DFT results

The ligand transfer F* + Hhfac → hfac* + HF, which hands hfac to a top Al atom (originally bonded to 5 F) on α-AlF₃(011̄2) at the pentacoordinated surface site (cell area 1.92 nm²) was studied in r2SCAN+rVV10, where its product-state length of the new O-Al bond equals 1.86 Å.